Calculations on YPt₃Zn₂ (P6/mmm, #191) with r2SCAN meta-GGA yield a number of 4d electrons per yttrium atom in filled states of 2.0, a barycentre of the filled part of the Y 4d band referenced to the Fermi energy of -3.01 eV, a number of 5d electrons per platinum atom in filled states of 9.2, a barycentre of the filled part of the Pt 5d band referenced to the Fermi energy of -3.54 eV, a number of 3d electrons per zinc atom in filled states of 10 and a barycentre of the filled part of the Zn 3d band referenced to the Fermi energy of -7.53 eV.
With r2SCAN meta-GGA, we obtain for NbPd₄Ge (C2/c, #15) a number of 4d electrons per niobium atom in filled states of 4.1, a barycentre of the filled part of the Nb 4d band referenced to the Fermi energy of -2.81 eV, a number of 4d electrons per palladium atom in filled states of 9.2, a barycentre of the filled part of the Pd 4d band referenced to the Fermi energy of -3.42 eV, a number of 4s electrons per germanium atom in filled states of 1.4 and a barycentre of the filled part of the Ge 4s band referenced to the Fermi energy of -9.46 eV.
Calculations on Na₂CuHgBr₆ (P1, #1) with r²SCAN+U+rVV10 yield a number of 3d electrons per copper atom in filled states of 9.5, an occupied Cu 3d band center relative to the valence band maximum of -3.31 eV, a number of 5d electrons per mercury atom in filled states of 9.9, an occupied Hg 5d band center relative to the valence band maximum of -5.96 eV, a number of 4p electrons per bromine atom in filled states of 5.6 and an occupied Br 4p band center relative to the valence band maximum of -1.68 eV.
Calculations on Ag₂V₃SeS₆ (Amm2, #38) with r2SCAN meta-GGA yield a number of 3p electrons per sulfur atom in filled states of 4.5 and a barycentre of the filled part of the S 3p band referenced to the Fermi energy of -4.04 eV.
With r²SCAN+rVV10, we obtain for C13H15NO6 (P-1) a number of 2p electrons per carbon atom in filled states of 2.6, an occupied C 2p band center relative to the valence band maximum of -4.48 eV, a number of 1s electrons per hydrogen atom in filled states of 0.6, an occupied H 1s band center relative to the valence band maximum of -5.70 eV, a number of 2p electrons per oxygen atom in filled states of 4.6 and an occupied O 2p band center relative to the valence band maximum of -3.47 eV.
With r2SCAN meta-GGA, we obtain for ScVP (P4/nmm) a number of 3d electrons per scandium atom in filled states of 2.1, a barycentre of the filled part of the Sc 3d band referenced to the Fermi energy of -1.92 eV, a number of 3d electrons per vanadium atom in filled states of 4.1, a barycentre of the filled part of the V 3d band referenced to the Fermi energy of -1.95 eV, a number of 3p electrons per phosphorus atom in filled states of 3.9 and a barycentre of the filled part of the P 3p band referenced to the Fermi energy of -4.25 eV.
With r²SCAN+rVV10, we obtain for C₂₄H₂₀BrNO₃ (P1, #1) a number of 2p electrons per carbon atom in filled states of 2.8, an occupied C 2p band center relative to the valence band maximum of -4.40 eV, a number of 1s electrons per hydrogen atom in filled states of 0.7, an occupied H 1s band center relative to the valence band maximum of -5.17 eV, a number of 2p electrons per oxygen atom in filled states of 4.5 and an occupied O 2p band center relative to the valence band maximum of -3.35 eV.
Calculations on K₂NiVS₄ (Fddd, #70) with r²SCAN+rVV10 yield a number of 3p electrons per potassium atom in filled states of 6.0, an occupied K 3p band center relative to the valence band maximum of -14.03 eV, a number of 3d electrons per nickel atom in filled states of 8.6, an occupied Ni 3d band center relative to the valence band maximum of -2.14 eV, a number of 3d electrons per vanadium atom in filled states of 3.8 and an occupied V 3d band center relative to the valence band maximum of -3.00 eV.
With r2SCAN meta-GGA, we obtain for Ba₂Pd₃Ga₄Ge (P4̄m2, #115) a number of 4p electrons per gallium atom in filled states of 2.2, a barycentre of the filled part of the Ga 4p band referenced to the Fermi energy of -2.82 eV, a number of 4s electrons per germanium atom in filled states of 1.4, a barycentre of the filled part of the Ge 4s band referenced to the Fermi energy of -8.29 eV, a number of 4p electrons per germanium atom in filled states of 2.9 and a barycentre of the filled part of the Ge 4p band referenced to the Fermi energy of -3.26 eV.
Calculations on CaIr₄Ga₆ (I4̄2m, #121) with r2SCAN meta-GGA yield a number of 5d electrons per iridium atom in filled states of 8.1, a barycentre of the filled part of the Ir 5d band referenced to the Fermi energy of -2.55 eV, a number of 4s electrons per gallium atom in filled states of 1.2, a barycentre of the filled part of the Ga 4s band referenced to the Fermi energy of -6.15 eV, a number of 4p electrons per gallium atom in filled states of 2.0 and a barycentre of the filled part of the Ga 4p band referenced to the Fermi energy of -3.31 eV.
Calculations on Sc₂WRh₉ (P4/mmm, #123) with r2SCAN meta-GGA yield a number of 3d electrons per scandium atom in filled states of 1.8, a barycentre of the filled part of the Sc 3d band referenced to the Fermi energy of -2.45 eV, a number of 5d electrons per tungsten atom in filled states of 4.7, a barycentre of the filled part of the W 5d band referenced to the Fermi energy of -3.58 eV, a number of 4d electrons per rhodium atom in filled states of 8.2 and a barycentre of the filled part of the Rh 4d band referenced to the Fermi energy of -2.74 eV.
With r²SCAN+U, we obtain for Cs₂RbMo₃F₁₂ (R3̄m, #166) a number of 5p electrons per cesium atom in filled states of 6.0, an occupied Cs 5p band center relative to the valence band maximum of -7.19 eV, a number of 4p electrons per rubidium atom in filled states of 6.0, an occupied Rb 4p band center relative to the valence band maximum of -9.31 eV, a number of 4d electrons per molybdenum atom in filled states of 3.8 and an occupied Mo 4d band center relative to the valence band maximum of -2.80 eV.
Calculations on GdPdAuSi₂ (I4̄m2, #119) with r2SCAN meta-GGA yield a number of 5d electrons per gold atom in filled states of 9.5, a barycentre of the filled part of the Au 5d band referenced to the Fermi energy of -5.81 eV, a number of 3p electrons per silicon atom in filled states of 3.0 and a barycentre of the filled part of the Si 3p band referenced to the Fermi energy of -3.90 eV.
With r2SCAN meta-GGA, we obtain for UPdCu4 (F-43m) a number of 6d electrons per uranium atom in filled states of 3.3, a barycentre of the filled part of the U 6d band referenced to the Fermi energy of -3.11 eV, a number of 5f electrons per uranium atom in filled states of 2.9, a barycentre of the filled part of the U 5f band referenced to the Fermi energy of -0.71 eV, a number of 4d electrons per palladium atom in filled states of 9.3 and a barycentre of the filled part of the Pd 4d band referenced to the Fermi energy of -2.96 eV.
With r2SCAN meta-GGA, we obtain for La₂RuSi₃ (Fmmm, #69) a number of 3p electrons per silicon atom in filled states of 2.9 and a barycentre of the filled part of the Si 3p band referenced to the Fermi energy of -3.01 eV.
Calculations on Li₅NpO₆ (C2/m, #12) with r2SCAN meta-GGA yield a number of 6d electrons per neptunium atom in filled states of 1.8, an occupied Np 6d band center relative to the valence band maximum of -3.65 eV, a number of 5f electrons per neptunium atom in filled states of 3.5, an occupied Np 5f band center relative to the valence band maximum of -2.15 eV, a number of 2p electrons per oxygen atom in filled states of 4.8 and an occupied O 2p band center relative to the valence band maximum of -2.17 eV.
Calculations on K2PuCl4F2 (P-1) with r²SCAN+U yield a number of 3p electrons per chlorine atom in filled states of 5.5, an occupied Cl 3p band center relative to the valence band maximum of -1.33 eV, a number of 2p electrons per fluorine atom in filled states of 5.5 and an occupied F 2p band center relative to the valence band maximum of -3.39 eV.
Calculations on Y3In3PaSe8 (R-3m) with r²SCAN+rVV10 yield a number of 4d electrons per yttrium atom in filled states of 1.8, a number of 5s electrons per indium atom in filled states of 1.9, an occupied In 5s band center relative to the valence band maximum of -3.69 eV, a number of 5p electrons per indium atom in filled states of 0.9, a number of 6d electrons per protactinium atom in filled states of 2.4 and a number of 5f electrons per protactinium atom in filled states of 1.8.
Calculations on NaNbSe2 (P63/mmc) with r2SCAN meta-GGA yield a number of 4d electrons per niobium atom in filled states of 4.2, an occupied Nb 4d band center relative to the valence band maximum of -2.92 eV, a number of 4p electrons per selenium atom in filled states of 4.6 and an occupied Se 4p band center relative to the valence band maximum of -4.04 eV.
With r2SCAN meta-GGA, we obtain for MgPtAl₂ (Cmcm, #63) a number of 5d electrons per platinum atom in filled states of 9.1, a barycentre of the filled part of the Pt 5d band referenced to the Fermi energy of -4.36 eV, a number of 3p electrons per aluminum atom in filled states of 2.5 and a barycentre of the filled part of the Al 3p band referenced to the Fermi energy of -3.58 eV.
With r2SCAN meta-GGA, we obtain for KCe₂N₃ (P6₃/mmc, #194) a number of 2p electrons per nitrogen atom in filled states of 3.9 and an occupied N 2p band center relative to the valence band maximum of -1.27 eV.
With r2SCAN meta-GGA, we obtain for VCrCoSi (F4̄3m, #216) a number of 3p electrons per silicon atom in filled states of 3.0 and a barycentre of the filled part of the Si 3p band referenced to the Fermi energy of -4.62 eV.
With r2SCAN meta-GGA, we obtain for ZrAg₂Zn₉ (R3̄m, #166) a number of 4d electrons per zirconium atom in filled states of 3.7, a barycentre of the filled part of the Zr 4d band referenced to the Fermi energy of -2.03 eV, a number of 4d electrons per silver atom in filled states of 9.9, a barycentre of the filled part of the Ag 4d band referenced to the Fermi energy of -5.09 eV, a number of 3d electrons per zinc atom in filled states of 10 and a barycentre of the filled part of the Zn 3d band referenced to the Fermi energy of -8.04 eV.
With r²SCAN+rVV10, we obtain for In(NO₃)₃·5H₂O (C2/c, #15) a number of 1s electrons per hydrogen atom in filled states of 0.4, an occupied H 1s band center relative to the valence band maximum of -7.26 eV, a number of 2p electrons per oxygen atom in filled states of 4.7 and an occupied O 2p band center relative to the valence band maximum of -3.36 eV.